First-principles data

a shorted capacitor of wurtzite GaN (0001) between RuO2-ended SrRuO3(001) electrodes, 8 cation planes thick, cubic perovskite SrRuO3 strained to fit the film, single domain, at the interface that the polarization points toward by r2SCAN+rVV10 (remark: not checked against measurements; an electrode reconstructed; an interface reacted) -> areal density of contacts from the film's Ga to the electrode's O 10.1 per nm², shortest length of contacts from the film's Ga to the electrode's O 1.87 Å, mean length of contacts from the film's Ga to the electrode's O 1.90 Å, areal density of contacts from the film's Ga to the electrode's Ru 13.9 per nm², shortest length of contacts from the film's Ga to the electrode's Ru 2.42 Å, mean length of contacts from the film's Ga to the electrode's Ru 2.79 Å